tetragonal tungsten disilicide (I4/mmm), migration of the molybdenum interstitial by PBEsol on r2SCAN geometries (remark: not checked against measurements; may not be converged with the cell's size) → solution energy at the highest saddle point, relative to bulk Mo 9.44 eV